DFT results

With PBE+D3(BJ), we obtain for 2H-SnS₂ (P-3m1, #164) (+1% biaxial strain in the (0001) plane) a lowest optical phonon at the zone centre (negative if imaginary) of 196.3 cm⁻¹.
With DFT (LDA), we obtain for tetragonal W₂RuAl₅ (P4/mmm, #123) a volume of 14.4 Å³/atom.